Calculated properties

Formula, Symmetry, Method, Mass per unit volume [g/cm3], Average distance from each atom to its closest neighbor [angstrom], a [angstrom], Lattice parameter b [angstrom], Lattice parameter c [angstrom], Average distance from the Sc site to its 5 nearest neighbors [angstrom]
Sr2ScTaO6 (strontium scandium tantalum oxide), Pmm2, PBEsol, 6.246, 2.120, 4.028, 8.138, 4.032, 2.037